Calculated properties

formula	space group	system	method	tensile surface stress averaged over directions [N/m]
NiAs-type MnSb (101̄0) surface	-	Sb-terminated, with 2 Mn beneath	DFT (r2SCAN)	0.5
Pt₃Fe₂ (1 0 0) surface	Fdd2	Pt-terminated, with Fe beneath	DFT (r2SCAN)	2.3
ZnBaGe (0001) surface	P6₃/mmc	terminated by a half-occupied layer of Ba, with ZnGe beneath	DFT (r2SCAN)	0.2
MoK₂O₃S (0 0 1) surface	C2/m	S-terminated, with O beneath	DFT (r2SCAN)	0.4
Pd2AuBi	Fm-3m	(100) surface, ending in half a plane of AuBi over 2 Pd	DFT (r2SCAN)	0.5
Pt₃Co (1 1 1) surface	Pm3̄m	Pt3Co-terminated, with Pt3Co beneath	DFT (r2SCAN)	3.5
VPbO₃Cl (1 0 0) surface	Pnma	Pb-terminated, with O beneath	r²SCAN+rVV10	-0.4
InBiBa₂O₆ (1 1 1) surface	Fm3̄m	terminated by a half-occupied layer of Bi, with BaO₃ beneath	DFT (r2SCAN)	0.7
rock-salt LaS (1 1 1) surface	Fm3̄m	terminated by a half-occupied layer of La, with S beneath	r²SCAN+rVV10	0.3
Ga₄Ca (0 0 1) surface	C2/m	terminated by a half-occupied layer of Ca, with Ga beneath	DFT (r2SCAN)	2.1
SrIr2As2	I4/mmm	(103) surface, ending in Ir over As	DFT (r2SCAN)	0.5
hcp Mg (101̄1) surface	P6₃/mmc	Mg-terminated, with Mg beneath	DFT (r2SCAN)	1.1
RhZr (0 0 1) surface	Cmcm	RhZr-terminated, with RhZr beneath	DFT (r2SCAN)	3.2
hcp Ho	P63/mmc	(10-11) surface, ending in Ho over Ho	DFT (r2SCAN)	0.5
La3Nb2N5Se2	I4/mmm	(101) surface, ending in half a plane of La over N	DFT (r2SCAN)	0.9
ZrLa₂S₅ (0 1 1) surface	Pnma	La-terminated, with S beneath	DFT (r2SCAN)	1.2
Mo₆AgS₈ (112̄0) surface	R3̄	S-terminated, with MoS beneath	DFT (r2SCAN)	0.3
GaMg₈ (1 1 0) surface	I4/mmm	terminated by 3 Mg, with Mg₂Ga beneath	DFT (r2SCAN)	0.6
SrP₂ (1 1 1̄) surface	P2₁/c	P-terminated, with P, Sr and P beneath	DFT (r2SCAN)	0.7
Sc₂BC₂ (0 0 1) surface	I4/mmm	Sc-terminated, with C beneath	DFT (r2SCAN)	4.4
CuTiB (1 0 0) surface	Cmcm	CuTiB-terminated, with CuTiB beneath	DFT (r2SCAN)	0.6
V₅Te₄ (0 0 1) surface	C2/m	Te-terminated, with V beneath	DFT (r2SCAN)	0.2
Ba2TaO4	I4/mmm	(001) surface, ending in BaO over TaO2	DFT (r2SCAN)	1.2
Sr (1 1 0) surface	Fm3̄m	Sr-terminated, with Sr beneath	DFT (r2SCAN)	0.2
Ba2TaO5	Pnma	(001) surface, ending in Ba over O	DFT (r2SCAN)	0.3
RbCON₄H (0 1 0) surface	P1̄	Rb-terminated, with O beneath	DFT (r2SCAN)	-0.1
A15 Nb3Pt	Pm-3n	(110) surface, ending in half a plane of Nb over Nb and Pt	DFT (r2SCAN)	2.2
fergusonite YNbO4	C2/c	(110) surface, ending in YO over O	DFT (r2SCAN)	1.4
CaSrTe₂ (101̄7) surface	R3̄m	terminated by a half-occupied layer of Ca, with Te beneath	r²SCAN+rVV10	0.1
Cu₂AgPS₄ (1 1 0) surface	Pmn2₁	AgS-terminated, with CuS beneath	DFT (r2SCAN)	-0.4
CdMo6S8	R-3	(11-20) surface, ending in S over S	DFT (r2SCAN)	0.4
ZrSeS2	P21/m	(101) surface, ending in S over ZrS, Se and S	r²SCAN+rVV10	0.3